## In3NaP2Te2 [P-4m2]
r2SCAN results
E_f: -0.5 eV per atom

## LiOCN [R3m]
r2SCAN results
volume: 11 Å³/atom

## GaLuSe5Sr2 [Cmc21]
r2SCAN results
volume: 27 Å³/atom

## Ba3S5Se2Zr2 [P42/mnm]
r2SCAN results
calculated density: 4.56 g/cm3
ΔE vs. competing phases: 7 meV per atom
cohesive energy Ec: 5.27 eV per atom

## Rb4NaTiWO3F9 [Pm], (011) surface
r2SCAN results
E_surf: 0.2 J m⁻²

## Sb3TaZr5 [Immm]
r2SCAN results
calculated density: 8.35 g/cm3
ΔE vs. competing phases: 29 meV per atom
cohesive energy Ec: 5.57 eV per atom
electronic DOS g(EF): 0.57 per eV per atom

## As4BeSi3Ta4 [Pm]
r2SCAN results
E_f: -0.4 eV per atom

## Mg4SrTe5 [P213]
r2SCAN+rVV10 results
calculated density: 4.06 g/cm3
ΔE vs. competing phases: 71 meV per atom
cohesive energy Ec: 3.33 eV per atom

## I2NbTe2 [P-1]
G0W0 with spin-orbit coupling results
calculated band gap: 1.2 eV

## BaO4S [I41/amd]
HSE06 results
calculated band gap: 7.7 eV

## Be2SiTa3(102) surface [Pnma]
r2SCAN results
work function Φ: 4.4 eV

## Ba9Sb2Te6 [R-3]
r2SCAN+rVV10 results
total magnetic moment per atom: 0.0 Bohr magnetons per atom

## Ni5V(11-1) surface [P2/m]
r2SCAN results
E_surf: 2.2 J m⁻²

## ordered Mg0.5Cd0.5O [Pna21]
r2SCAN results
G: 32 GPa
E-modulus: 88 GPa

## CuSc3O6 [Ia-3]
r2SCAN results
calculated density: 4.28 g/cm3
ΔE vs. competing phases: 76 meV per atom
cohesive energy Ec: 6.28 eV per atom

## GaNaSe2 [I-42d]
a fit to the RPA's screening (on r2SCAN's bands) results
inverse range of the dielectric screening: 1.12 Å⁻¹